formula; space group; system; method; result
lanthanum hafnium oxide La2HfO5; No. 62; (101) surface; DFT-r2SCAN; surface energy 0.99 J/m²
scandium indium selenide Sc2InSe; No. 129; -; DFT-r2SCAN; "crystal density 5.27 g cm⁻³; signed distance to the hull of all other phases (positive above) 186 meV per atom; cohesive energy of the solid 4.25 eV/atom; D(EF) 0.67 per eV per atom"
MgAl10O16; R3m; -; DFT-r2SCAN; cell volume per atom 9.3 Å^3/atom
BTe; No. 166; -; rev-vdW-DF2; magnetization M 0.00 μB/atom